First-principles data

DFT (PBEsol) run on Cr4Cu2CN (space group Pmm2) finished: volumetric mass density = 7.389 g/cc, average nearest-neighbor distance = 2.030 Å, unit-cell parameter a = 2.711 Å, b = 3.867 Å, lattice parameter c = 7.740 Å, average bond length from N to its 6 closest atoms = 1.919 Å
DFT (PBEsol) run on Rb2Na2Cd2TeSe3 (space group Pm) finished: volumetric mass density = 4.348 g/cc, average nearest-neighbor distance = 2.933 Å, unit-cell parameter a = 6.543 Å, b = 6.494 Å, lattice parameter c = 7.941 Å, angle between the a and c axes of the conventional cell = 114.1 °
DFT (r2SCAN) run on Nb2TaMo6 (space group C2/m) finished: volumetric mass density = 10.65 g/cc, average nearest-neighbor distance = 2.743 Å, b = 4.509 Å, lattice parameter c = 5.314 Å, angle between the a and c axes of the conventional cell = 111.1 °, average bond length from Mo to its 8 closest atoms = 2.762 Å
DFT (PBEsol) run on Ti6AlGaC (space group F-43m) finished: volumetric mass density = 4.892 g/cc, average nearest-neighbor distance = 2.254 Å, unit-cell parameter a = 8.131 Å, average bond length from Ga to its 12 closest atoms = 2.875 Å, average bond length from Al to its 12 closest atoms = 2.875 Å
DFT (r2SCAN) run on In4PAsBiSb (space group Pm) finished: volumetric mass density = 5.861 g/cc, average nearest-neighbor distance = 2.685 Å, unit-cell parameter a = 7.765 Å, b = 4.467 Å, lattice parameter c = 7.774 Å, angle between the a and c axes of the conventional cell = 109.7 °
r2SCAN+D3(BJ) run on Sc5Bi3O4S8 (space group Imm2) finished: volumetric mass density = 5.172 g/cc, average nearest-neighbor distance = 2.345 Å, unit-cell parameter a = 5.287 Å, b = 5.334 Å, lattice parameter c = 26.69 Å, average bond length from Bi to its 4 closest atoms = 2.436 Å
DFT (r2SCAN) run on Ca2LaYGa4Si2Ge2 (space group C2/m) finished: volumetric mass density = 4.928 g/cc, average nearest-neighbor distance = 2.641 Å, b = 4.116 Å, lattice parameter c = 7.104 Å, angle between the a and c axes of the conventional cell = 111.2 °, average bond length from Ge to its 3 closest atoms = 2.481 Å
DFT (r2SCAN) run on Sr2CuO3 (space group Immm) finished: volumetric mass density = 5.455 g/cc, average nearest-neighbor distance = 2.140 Å, average bond length from Sr to its 7 closest atoms = 2.597 Å
r2SCAN+D3(BJ) run on Pd3Te3Se (space group Cm) finished: volumetric mass density = 8.350 g/cc, average nearest-neighbor distance = 2.587 Å, unit-cell parameter a = 23.02 Å, b = 3.947 Å, lattice parameter c = 6.871 Å, angle between the a and c axes of the conventional cell = 95.76 °
DFT (r2SCAN) run on Sn3Cd2S5 (space group C2/m) finished: volumetric mass density = 5.357 g/cc, average nearest-neighbor distance = 2.734 Å, unit-cell parameter a = 12.57 Å, b = 5.733 Å, lattice parameter c = 8.927 Å, angle between the a and c axes of the conventional cell = 134.4 °
HSE06+D3 run on Hf3ZrS8 (space group R-3m) finished: volumetric mass density = 5.235 g/cc, average nearest-neighbor distance = 2.535 Å, unit-cell parameter a = 7.259 Å, lattice parameter c = 18.42 Å, average bond length from Hf to its 6 closest atoms = 2.534 Å, average bond length from Zr to its 6 closest atoms = 2.553 Å
DFT (r2SCAN) run on Zr5ScSn2 (space group I4/mmm) finished: volumetric mass density = 6.880 g/cc, average nearest-neighbor distance = 3.145 Å, unit-cell parameter a = 6.290 Å, lattice parameter c = 9.009 Å, average bond length from Sc to its 12 closest atoms = 3.159 Å, average bond length from Zr to its 12 closest atoms = 3.159 Å
DFT (r2SCAN) run on LaAlO3 (space group Imma) finished: volumetric mass density = 6.530 g/cc, average nearest-neighbor distance = 2.020 Å, unit-cell parameter a = 5.355 Å, b = 7.565 Å, lattice parameter c = 5.370 Å, average bond length from Al to its 6 closest atoms = 1.901 Å; vs expt.: LaAlO3 (pseudocubic perovskite, R-3c): density = 6.51 g/cm³ (single crystal, 298 K)
DFT (r2SCAN) run on InGa3AlP4Sb (space group Pm) finished: volumetric mass density = 4.323 g/cc, average nearest-neighbor distance = 2.400 Å, unit-cell parameter a = 6.958 Å, b = 4.019 Å, lattice parameter c = 16.56 Å, angle between the a and c axes of the conventional cell = 98.13 °
hybrid DFT (HSE06) run on Cd2Ge2P3As (space group C2) finished: volumetric mass density = 4.827 g/cc, average nearest-neighbor distance = 2.404 Å, unit-cell parameter a = 12.36 Å, b = 5.795 Å, lattice parameter c = 5.835 Å, angle between the a and c axes of the conventional cell = 117.7 °
DFT (PBEsol) run on RuCo4Al4Si (space group Amm2) finished: volumetric mass density = 6.832 g/cc, average nearest-neighbor distance = 2.405 Å, unit-cell parameter a = 2.920 Å, b = 3.975 Å, lattice parameter c = 19.80 Å, average bond length from Al to its 8 closest atoms = 2.481 Å